1. sodium peroxide (space group Immm, #71): HISS theoretical smallest direct gap 5.248 eV